Simulation summary

N$_{3}$OsSr$_{3}$ [P6$_{3}$/m, hexagonal] by DFT (r2SCAN) -> electron DOS effective mass 6.3 m₀, effective density of states at the conduction band edge at room temperature 3.9e+20 cm^-3, CB1–CB2 separation within the CBM spin channel 0.00 eV, hole effective mass m$_{h}$* 0.35 m₀, hole DOS mass m$_{dh}$ 0.27 m₀, effective DOS N$_{v}$ (T = 300 K) 3.6e+18 cm^-3
CrO$_{3}$V [P1, triclinic] by r²SCAN+U -> electron DOS effective mass 8.8 m₀, effective density of states at the conduction band edge at room temperature 6.6e+20 cm^-3, CB1–CB2 separation within the CBM spin channel 0.14 eV, hole effective mass m$_{h}$* 15 m₀, hole DOS mass m$_{dh}$ 11 m₀, effective DOS N$_{v}$ (T = 300 K) 8.9e+20 cm^-3
As$_{2}$PSb [R3m, rhombohedral] by r²SCAN+rVV10 -> interband imaginary permittivity ε″ at 0.5 eV 53, interband imaginary permittivity ε″ at 0.75 eV 40, interband imaginary permittivity ε″ at 1 eV 34, interband imaginary permittivity ε″ at 1.25 eV 35, interband imaginary permittivity ε″ at 1.5 eV 34, interband imaginary permittivity ε″ at 2 eV 32
GaLaNi$_{2}$ [Pmmn, orthorhombic] by DFT (r2SCAN) -> single-crystal elastic constant C44 3.8 GPa, single-crystal elastic constant C55 24.1 GPa, single-crystal elastic constant C66 42.7 GPa
Pd6Ag5Te [Immm] by DFT (r2SCAN) -> calculated band-gap energy 0.0 eV
C$_{8}$H$_{10}$BLiO$_{10}$ [P$\bar{1}$, triclinic] by r²SCAN+rVV10 -> effective mass m$_{n}$* for electrons 15° away from [110] 28 m₀
Mn$_{5}$Ti$_{4}$V$_{3}$ [Amm2, orthorhombic] by DFT (r2SCAN) -> single-crystal elastic constant C44 81.2 GPa, single-crystal elastic constant C55 55.3 GPa, single-crystal elastic constant C66 59.2 GPa
C$_{3}$Cr$_{4}$Si$_{3}$Ti$_{2}$ [C2/c, monoclinic] by DFT (r2SCAN) -> normalized first moment of the occupied C 2p projected density of states about E$_{F}$ -4.69 eV
MgGe(PO4)2 [C2/m] by DFT (r2SCAN) -> electron effective mass along the b axis 0.45 m₀, conduction-band effective mass at 15° from the c axis 0.71 m₀, electron effective mass at 15° from the normal to the bc plane 0.75 m₀
Ir$_{2}$Ni$_{3}$Sr [Cmcm, orthorhombic] by DFT (r2SCAN) -> volume magnetization μ$_{0M}$ 0.23 T, spin polarisation at the Fermi level -29 %
PdAgZn4 [F-43m] by DFT (r2SCAN) -> ω$_{p}$ 6.46 eV, rms Fermi velocity ⟨v_F²⟩^(1/2) 8.51 ×10⁵ m/s, ρ·λ 10.5 ×10⁻¹⁶ Ω m²
ScCuIn [P-62m] by DFT (r2SCAN) (remark: metallic, and in good metals electrons carry most of the heat) -> bulk modulus divided by modulus of rigidity 1.82, speed of longitudinal sound waves 4.93 km/s, transverse sound velocity 2.78 km/s, mean sound velocity v$_{m}$ 3.09 km/s, Debye temperature 349 K, κ$_{min}$ 0.84 W/mK
B$_{4}$Cs$_{2}$O$_{9}$Si [C2, monoclinic] by DFT (r2SCAN) -> formation energy relative to the convex hull 0.0 meV/atom, atomisation energy per atom 6.19 eV atom⁻¹, calculated density 3.51 g/cm3
AgMo$_{2}$O$_{8}$Rh [P$\bar{3}$m1, trigonal] by DFT (r2SCAN) -> 4d-projected electron count per Ag site in the occupied bands 9.9, centroid of the occupied Ag 4d PDOS (E$_{VBM}$ = 0) -1.57 eV, 4d-projected electron count per Rh site in the occupied bands 7.1, centroid of the occupied Rh 4d PDOS (E$_{VBM}$ = 0) -2.60 eV, 4d-projected electron count per Mo site in the occupied bands 3.5, centroid of the occupied Mo 4d PDOS (E$_{VBM}$ = 0) -5.11 eV
Ba7Ru4O15Br2 [R-3m] by DFT (r2SCAN) -> K$_{0}$ 63 GPa
Cu2MnSnSeS3 [Cm] by DFT (r2SCAN) -> θ$_{CW}$ -59 K
CoN$_{2}$Zr$_{4}$ [Cmcm, orthorhombic] by DFT (r2SCAN) -> shear modulus G 112 GPa, elastic modulus (E) 277 GPa, Poisson's ratio 0.24, calculated density 7.14 g/cm3, bulk modulus 178 GPa, elastic anisotropy index Aᵁ 0.05
Li2PbRh2O6 [C2/m] by DFT (r2SCAN) -> effective mass of electrons 0.88 m₀
BaLu$_{2}$O$_{5}$Pd [P4/mbm, tetragonal] by DFT (r2SCAN) -> electron DOS effective mass 8.1 m₀, effective density of states at the conduction band edge at room temperature 5.7e+20 cm^-3, energy separation to the next conduction band 0.00 eV, hole effective mass m$_{h}$* 2.9 m₀, hole DOS mass m$_{dh}$ 4.3 m₀, effective DOS N$_{v}$ (T = 300 K) 2.2e+20 cm^-3
Te$_{3}$Ti$_{2}$ [C2/m, monoclinic] by DFT (r2SCAN) -> calculated band-gap energy (incl. SOC) 0.00 eV
Y8BiAs3Te4 [R-3m] by r²SCAN+rVV10 -> bismuth electric field gradient (V$_{zz}$) 2.73 ×10²¹ V/m², EFG asymmetry (Bi) 0.00, size of the Bi NMR quadrupolar coupling C$_{Q}$ 27.9 MHz, highest zero-field quadrupole resonance frequency of the Bi nuclei 4.64 MHz, arsenic electric field gradient (V$_{zz}$) -0.85 ×10²¹ V/m², EFG asymmetry (As) 0.92
Li2InI3 [C2/m] by r²SCAN+rVV10 -> calculated direct gap E$_{g}$,dir with spin-orbit coupling included 3.06 eV
Al$_{2}$AsP [P$\bar{4}$m2, tetragonal] by DFT (r2SCAN) -> m$_{h}$* (ab plane) 0.53 m₀, m$_{h}$* along c 0.59 m₀
Ga$_{2}$LaMg$_{4}$ [Cmmm, orthorhombic] by DFT (r2SCAN) -> calculated band-gap energy 0.0 eV